r2SCAN+rVV10 predicts that kesterite AgCuZnSnSe4(1 0 3) (outermost layer Se, subsurface Sn and, on the other side, outermost layer Ag, subsurface Se) has a surface energy averaged over both terminations of 0.60 J m⁻² and an average tensile surface stress (τ_11 + τ_22)/2 of 0.7 N/m. r2SCAN predicts that the (0001) surface of 3R-CaSi2 (space group R-3m) (ending in Ca over Si and, on the other side, ending in Si over Si) has a surface energy averaged over both terminations of 1.47 J m⁻² and an average tensile surface stress (τ_11 + τ_22)/2 of 0.0 N/m. r2SCAN predicts that the (100) surface of WMo2Al (space group Ama2) (ending in Mo over WMoAl and, on the other side, ending in WMoAl over Mo) has a surface energy averaged over both terminations of 3.06 J m⁻² and an average tensile surface stress (τ_11 + τ_22)/2 of 2.7 N/m. r2SCAN predicts that Y5Ir3(0001) (space group P63/mcm) (outermost layer Y3Ir3, subsurface 2 Y and, on the other side, outermost layer 2 Y, subsurface Y3Ir3) has a surface energy averaged over both terminations of 1.01 J m⁻² and an average tensile surface stress (τ_11 + τ_22)/2 of 1.1 N/m. r2SCAN predicts that VCr2Ga(0 1 1) (space group Ama2) (outermost layer half a layer of V, subsurface VCrGa and, on the other side, outermost layer half a layer of V, subsurface Cr2Ga) has a surface energy averaged over both terminations of 2.01 J m⁻² and an average tensile surface stress (τ_11 + τ_22)/2 of 1.2 N/m. r2SCAN gives MgPd5(0 0 1) (space group Cmmm) (outermost layer MgPd2, subsurface 3 Pd and, on the other side, outermost layer 3 Pd, subsurface MgPd2) a surface energy averaged over both terminations of 1.65 J m⁻² and an average tensile surface stress (τ_11 + τ_22)/2 of 1.8 N/m. r2SCAN predicts that MgZnSi2P4(1 1 0) (space group I-4) (outermost layer P, subsurface MgSi and, on the other side, outermost layer P, subsurface ZnSi) has a surface energy averaged over both terminations of 0.91 J m⁻², a depth of empty surface states below the conduction band minimum of 0.40 eV and an average tensile surface stress (τ_11 + τ_22)/2 of 0.9 N/m. r2SCAN predicts that a (1 1 0)-oriented surface of NbO (niobium monoxide) (space group Pm-3m) (outermost layer NbO, subsurface Nb2O2 and, on the other side, outermost layer Nb2O2, subsurface NbO) has a surface energy averaged over both terminations of 2.53 J m⁻² and an average tensile surface stress (τ_11 + τ_22)/2 of 1.5 N/m. r2SCAN gives TaNi4Pd(1 1 1) (space group F-43m) (outermost layer Pd, subsurface Ni and, on the other side, outermost layer 3 Ni, subsurface Ta) a surface energy averaged over both terminations of 2.55 J m⁻² and an average tensile surface stress (τ_11 + τ_22)/2 of 2.4 N/m. r2SCAN+U gives the (10-10) surface of CsNiF3 (space group R-3m) (ending in CsF0.5 (out of Cs3Ni3F) over half a plane of F, 0.5 F (out of 2 F), half a plane of F, Cs2Ni1.5F (out of Cs3Ni3F), F, half a plane of F, 1.5 F (out of 2 F), 2 F, half a plane of F, Cs2.5Ni3F (out of Cs3Ni3F) and F and, on the other side, ending in 0.5 Cs (out of Cs3Ni3F) over half a plane of F, 0.5 F (out of 2 F), half a plane of F, CsNi1.5 (out of Cs3Ni3F), F, half a plane of F, 1.5 F (out of 2 F), 2 F, half a plane of F, Cs2Ni3F0.5 (out of Cs3Ni3F) and F) a surface energy averaged over both terminations of 0.39 J m⁻², an E_SS − E_V (filled surface states) of 0.31 eV, a depth of empty surface states below the conduction band minimum of 0.83 eV and an average tensile surface stress (τ_11 + τ_22)/2 of 0.2 N/m. r2SCAN gives YCo2Al10(1 1 0) (space group Cmcm) (outermost layer 3 Al, subsurface 2 Al and, on the other side, outermost layer 2 Al, subsurface Al) a surface energy averaged over both terminations of 1.42 J m⁻² and an average tensile surface stress (τ_11 + τ_22)/2 of 2.6 N/m. r2SCAN+rVV10 predicts that Mg3Te2Se(1 0 1) (space group Cc) (outermost layer Mg, subsurface MgTe2Se) has a surface energy averaged over both terminations of 0.51 J m⁻² and an average tensile surface stress (τ_11 + τ_22)/2 of 0.2 N/m. r2SCAN predicts that CuMg6ZnO8(1 0 0) (space group P4/mmm) (outermost layer CuMg2ZnO4, subsurface Mg4O4 and, on the other side, outermost layer Mg4O4, subsurface CuMg2ZnO4) has a surface energy averaged over both terminations of 0.98 J m⁻² and an average tensile surface stress (τ_11 + τ_22)/2 of 4.1 N/m. r2SCAN gives SrLa3Cr4O12(1 1 0) (space group Cm) (outermost layer 2 O, subsurface O and La2Cr2 and, on the other side, outermost layer 2 O, subsurface O, SrLaCr2, O, 2 O, 2 O and O) a surface energy averaged over both terminations of 1.46 J m⁻² and an average tensile surface stress (τ_11 + τ_22)/2 of 0.9 N/m. r2SCAN+rVV10 gives the (110) surface of CuSn2Sb3 (space group Cc) (ending in half a plane of Sb over Cu and, on the other side, ending in half a plane of Sb over Sn) a surface energy averaged over both terminations of 0.69 J m⁻² and an average tensile surface stress (τ_11 + τ_22)/2 of 1.4 N/m. r2SCAN predicts that RhPt4(1 0 1) (space group I4/m) (outermost layer Pt, subsurface Pt, Pt and Pt and, on the other side, outermost layer Rh, subsurface Pt) has a surface energy averaged over both terminations of 2.15 J m⁻² and an average tensile surface stress (τ_11 + τ_22)/2 of 2.9 N/m.